First-principles data

Task: estimate the PET-MAD-S 1.6 (machine-learned potential) result for HfTaV4 (space group R-3m) (-4.5% biaxial strain in the (11-20) plane).
Answer: energy relative to the unstrained cell 43.22 meV/atom and mean in-plane stress, positive in tension -10.52 GPa

Q: What does DFT (PBEsol) give for ordered CdS0.75Se0.25 (space group P3m1)?
A: The volume is 25.6 Å³ per atom.

Q: What does DFT-LDA give for Na2H2OS (space group Pm) (under uniaxial strain of +1.6% in the [001] direction)?
A: The calculated smallest direct gap is 3.086 eV.

Task: estimate the revPBE result for rock salt CoO (space group Fm-3m) (remark: not the ground state).
Answer: density of states within about 0.2 eV of the Fermi level 1.913 states/eV per atom, mean Fermi velocity 0.990 10⁵ m/s, spin polarisation near the Fermi level -83.85 % and largest spin moment on one atom 2.643 μB
When it is measured, the ordered moment is 3.8 μB (for Co, bulk).

Q: What does r2SCAN meta-GGA give for MgHg2S3 (space group P3m1) (remark: without LO-TO splitting)?
A: The highest zone-center phonon frequency is 347 cm⁻¹.

Q: What does MACE-MPA-0 (machine-learned potential) give for PbSnGe2 (space group P-4m2)?
A: The volume is 30.3 Å³ per atom.

Q: What does DFT (PBE) give for Ni2CoRuSi8 (space group P2/m)?
A: The density of states within about 0.4 eV of the Fermi level is 0.255 states/eV per atom.

Task: estimate the DFT (PBEsol) result for ordered Hf0.5Zr0.5WRe (space group Imm2).
Answer: density 15.97 g/cm³, mean distance to the nearest neighbour 2.788 Å, lattice constant a 5.311 Å, lattice constant b 5.313 Å, lattice constant c 7.444 Å and mean distance from the Re site to its 6 nearest neighbours 2.648 Å